Computed values

## cubic Co5Ga8 (space group I-43m)
DFT-LDA results
shear modulus μ: 59 GPa
Young modulus: 160 GPa

## orthorhombic Al2As4CdSn (space group Pmn2_1)
HSE06, with r2SCAN's spin-orbit correction results
computed energy gap of the cell's light-absorbing material: 1.42 eV

## orthorhombic SbSe4Y (space group Pmn2_1)
r2SCAN+rVV10 results
ΔEf: -1.0 eV per atom

## monoclinic ClH2NRb2 (space group P2_1/m)
r2SCAN+rVV10 results
atomic volume: 21 Å³/atom

## rhombohedral Ni7Sn7Ta6(10-11) surface (space group R3), spin polarization neglected
r²SCAN results
surface energy per unit area: 1.9 J m⁻²

## tetragonal La4NiSb5 (space group P4/nmm)
r2SCAN+rVV10 results
ΔEf: -1.2 eV per atom

## tetragonal AlNbO6Pt (space group P-42_1m)
r²SCAN results
ρ_calc: 7.21 g cm⁻³
formation energy with respect to competing phases: 34 meV per atom
atomization energy per atom: 5.87 eV per atom

## Cu2NiO3 (space group C2/c)
r2SCAN+U results
atomic volume: 10 Å³/atom